Calculated properties

| Formula | Case | Method | Remark | Vertical offset Δz from the highest non-H atom of the pre-adsorption surface [Å] |
|---|---|---|---|---|
| GaAs(110) (clean surface) | C atom (bonded to 3 F and C; C-F 1.33 to 1.36 Å, C-C 1.53 Å) of intact adsorbed hexafluoroacetylacetone (enol), θ = 0.74 nm⁻² | r²SCAN+rVV10 | - | 2.0 |
| bare α-Al2O3(0001) | Cl atom (in Cl5W; bonded to W, and to Al of the surface; Cl-W 2.87 Å, Cl-surface Al 2.23 Å) of reacted WCl6 (split into Cl5OW (with O from the slab, on Al) and Cl (on Al)), coverage 0.73 per nm² | r²SCAN+rVV10 | other products may be lower | 2.6 |
| Si(100)-(2×1), with one NH2 and one H on each dimer, and every NH2 on the same side of the row | Cl atom (bonded to Si; Cl-Si 2.11 Å; one of 3 alike) of intact adsorbed SiCl4, coverage 0.85 per nm² | r²SCAN+rVV10 | - | 0.1 |